Simulation summary

Sr₂Rh₂GeSi (P4mm, tetragonal), Eu dopant on a Sr site (Eu_Sr) (next to 4 Rh and 4 Si), site fraction 1/8 by DFT (PBEsol) → density of electronic states g(E) within roughly 0.4 eV on either side of the Fermi level 0.777 states/eV per atom, spin polarization near the Fermi level 32.02 %, total spin magnetic moment of the cell 7.071 μB, highest spin moment of any atom 6.797 μB